DFT results

Q: What does LDA give for a (10-10)-oriented surface of La<sub>3</sub>Rh<sub>2</sub>NiSn<sub>3</sub> (space group P-62m, no. 189) (12.9 Å film)?
A: The work function φ is 2.89 eV.

Q: What does optB88-vdW give for a (1 1 0)-oriented surface of Sr<sub>2</sub>Ca<sub>2</sub>Mg (space group I4/mmm, no. 139) (11.7 Å film)?
A: The work function φ is 2.66 eV.

Task: estimate the HISS result for a (0 1 0)-oriented surface of Rh<sub>6</sub>NiAl<sub>5</sub> (space group Cmmm, no. 65) (18.8 Å film) (remark: doubtful).
Answer: work function φ 4.75 eV

Q: What does HSE06 give for a (10-10)-oriented surface of W<sub>6</sub>Ag (space group R-3, no. 148) (10.3 Å film)?
A: The work function φ is 4.76 eV.

Q: What does r2SCAN+D3(BJ) give for a (1 1 0)-oriented surface of Sc<sub>4</sub>PdIn<sub>3</sub> (space group P4/mmm, no. 123) (7.0 Å film)?
A: The work function φ is 3.93 eV.

Task: estimate the LDA result for a (0 0 1)-oriented surface of ScPdGa (space group Pnma, no. 62) (7.5 Å film).
Answer: work function φ 4.36 eV

Task: estimate the r2SCAN result for the (110) surface of RhNiCuZn (space group F-43m) (6.1 Å film).
Answer: work function φ 4.83 eV

Task: estimate the PBEsol result for Ge on the Sb site (Ge<sub>Sb</sub>) (site 2 of 4) in a sheet of ordered Sb<sub>2</sub>Se<sub>1.5</sub>Te<sub>1.5</sub> (1 in 8) (remark: doubtful).
Answer: work function φ 5.17 eV

Q: What does HISS give for the (100) surface of PtNi6Zn2 (space group C2/m) (15.1 Å film) (remark: doubtful)?
A: The work function φ is 4.10 eV.

Task: estimate the r2SCAN result for the (100) surface of Y5AuSe4 (space group I4/m) (4.5 Å film).
Answer: work function φ 2.82 eV

Task: estimate the r2SCAN result for the (101) surface of Zr3Fe2Cu (space group P4/mmm) (8.9 Å film).
Answer: work function φ 3.69 eV

Task: estimate the r2SCAN result for a (11-20)-oriented surface of HfZr<sub>2</sub>NbN<sub>4</sub> (space group R3m, no. 160) (4.8 Å film).
Answer: work function φ 3.32 eV

Task: estimate the HSE06 result for a (1 0 1)-oriented surface of Ta<sub>4</sub>Mo (space group I4/mmm, no. 139) (9.5 Å film).
Answer: work function φ 3.65 eV

Q: What does vdW-DF3-opt1 give for a (1 0 0)-oriented surface of Hf<sub>2</sub>Ti<sub>2</sub>BiSb (space group I4mm, no. 107) (7.9 Å film)?
A: The work function φ is 4.15 eV.

Q: What does rMS-RPBEl give for a (001) slab of Ba<sub>3</sub>Ag<sub>2</sub>Sn<sub>2</sub> (about 8 Å thick (on the ordered crystal's own axes), with Pb for the outermost Sn)?
A: The work function φ is 2.57 eV.

Task: estimate the PBEsol result for a (0 1 0)-oriented surface of La<sub>3</sub>Co<sub>2</sub>Ga<sub>3</sub> (space group C2/m, no. 12) (8.7 Å film).
Answer: work function φ 3.40 eV